Computed values

Q: What does GGA-PBEsol give for Co₇Ag (space group Fmm2, orthorhombic)?
A: The unit cell dimension a is 5.014 angstrom, the unit-cell edge length b is 8.120 angstrom, the unit cell dimension c is 8.744 angstrom, the theoretical density is 9.709 g/cm^3 and the ⟨d_NN⟩ is 2.445 angstrom.

Task: estimate the r²SCAN result for In₃Ga₄P₃Sb₄ (space group R3m, rhombohedral).
Answer: unit cell dimension a 4.262 angstrom, unit cell dimension c 73.73 angstrom, theoretical density 5.168 g/cm^3, ⟨d_NN⟩ 2.562 angstrom, minimum first-shell distance around Ga 2.366 angstrom and d_max from Ga to its first coordination shell 2.661 angstrom

Task: estimate the r²SCAN result for Cd₆S₄SeTe (space group P3m1, trigonal).
Answer: unit cell dimension a 4.272 angstrom, unit cell dimension c 20.90 angstrom, theoretical density 5.074 g/cm^3 and ⟨d_NN⟩ 2.580 angstrom

Task: estimate the rVV10 result for C₄H₅NO₄Se (space group P1̄, triclinic).
Answer: unit cell dimension a 6.589 angstrom, unit-cell edge length b 7.482 angstrom, unit cell dimension c 7.523 angstrom, theoretical density 2.213 g/cm^3, ⟨d_NN⟩ 1.253 angstrom and minimum first-shell distance around O 1.248 angstrom

Task: estimate the r²SCAN result for In₂Ga₅P₃As₄ (space group R3m, rhombohedral) (at 3 GPa).
Answer: unit cell dimension a 3.977 angstrom, unit cell dimension c 68.56 angstrom, theoretical density 5.149 g/cm^3, ⟨d_NN⟩ 2.413 angstrom and avg. NN distance at the Ga site (4 neighbors) 2.412 angstrom

Task: estimate the r²SCAN+rVV10 result for Li₂GeBr₄ (space group I4/mmm, tetragonal).
Answer: unit cell dimension a 5.412 angstrom, unit cell dimension c 13.73 angstrom, theoretical density 3.355 g/cm^3 and ⟨d_NN⟩ 2.517 angstrom

Task: estimate the GGA-PBEsol result for MnNi₅ (space group P6̄2m, hexagonal).
Answer: unit cell dimension a 4.284 angstrom, unit cell dimension c 4.025 angstrom, theoretical density 9.042 g/cm^3, ⟨d_NN⟩ 2.454 angstrom, minimum first-shell distance around Ni 2.445 angstrom and d_max from Ni to its first coordination shell 2.532 angstrom

In the lab, Pt3Ga (Pm-3m) shows a = 3.892 Å (γ', AuCu3 type).
Q: What does r²SCAN give for L12 Pt₃Ga?
A: The unit cell dimension a is 3.911 angstrom, the theoretical density is 18.18 g/cm^3, the ⟨d_NN⟩ is 2.765 angstrom, the minimum first-shell distance around Ga is 2.765 angstrom and the d_max from Ga to its first coordination shell is 2.765 angstrom.

Experiment gives CdSe (cadmoselite, P63mc) a density of 5.6738 g/cm³ (X-ray density).
Q: What does r²SCAN give for rock-salt cadmium(II) selenide?
A: The unit cell dimension a is 5.691 angstrom, the theoretical density is 6.897 g/cm^3, the ⟨d_NN⟩ is 2.845 angstrom, the minimum first-shell distance around Cd is 2.845 angstrom and the d_max from Cd to its first coordination shell is 2.845 angstrom.

Q: What does r²SCAN give for InAl₃P₃As (space group P3m1, trigonal)?
A: The unit cell dimension a is 3.970 angstrom, the unit cell dimension c is 13.08 angstrom, the theoretical density is 3.383 g/cm^3 and the ⟨d_NN⟩ is 2.405 angstrom.

Experimentally, MnTe2 (Pa-3) has a density of 6.15 g/cm³ (from lattice constant).
Q: What does GGA-PBEsol give for manganese ditelluride (space group Pnnm, orthorhombic)?
A: The unit cell dimension a is 5.429 angstrom, the unit-cell edge length b is 6.349 angstrom, the unit cell dimension c is 3.691 angstrom, the theoretical density is 8.096 g/cm^3 and the ⟨d_NN⟩ is 2.537 angstrom.

Task: estimate the GGA-PBEsol result for FeCo₂B (space group Pnma, orthorhombic) (biaxially strained by +1% in the (100) plane).
Answer: unit cell dimension a 5.126 angstrom, unit-cell edge length b 6.550 angstrom, unit cell dimension c 4.391 angstrom, theoretical density 8.312 g/cm^3, ⟨d_NN⟩ 2.029 angstrom and minimum first-shell distance around Co 2.014 angstrom

Q: What does GGA-PBEsol give for Nb₂Fe₃Co (space group P6₃/mmc, hexagonal) (at 12 GPa)?
A: The unit cell dimension a is 4.620 angstrom, the unit cell dimension c is 7.670 angstrom, the theoretical density is 9.657 g/cm^3, the ⟨d_NN⟩ is 2.428 angstrom, the minimum first-shell distance around Co is 2.350 angstrom and the d_max from Co to its first coordination shell is 2.350 angstrom.

Q: What does r²SCAN give for InGa5P2Sb4 (space group P3m1) (+1.5% biaxial strain in the (0001) plane)?
A: The unit cell dimension a is 4.275 angstrom, the unit cell dimension c is 20.88 angstrom, the theoretical density is 5.088 g/cm^3, the ⟨d_NN⟩ is 2.555 angstrom, the minimum first-shell distance around P is 2.377 angstrom and the d_max from P to its first coordination shell is 2.561 angstrom.

Task: estimate the HSE06 result for In₂CS (space group I4̄2d, tetragonal) (+4.5% strain applied along the [110] axis).
Answer: unit cell dimension a 5.674 angstrom, unit cell dimension c 10.42 angstrom, theoretical density 5.425 g/cm^3, ⟨d_NN⟩ 2.283 angstrom, minimum first-shell distance around In 2.172 angstrom and d_max from In to its first coordination shell 2.184 angstrom

Task: estimate the HSE06 result for BaCaTi₂O₆ (space group Pmm2, orthorhombic) (biaxially strained by -1.2% in the (100) plane).
Answer: unit cell dimension a 3.910 angstrom, unit-cell edge length b 5.504 angstrom, unit cell dimension c 5.564 angstrom, theoretical density 5.119 g/cm^3, ⟨d_NN⟩ 2.021 angstrom and minimum first-shell distance around Ca 2.436 angstrom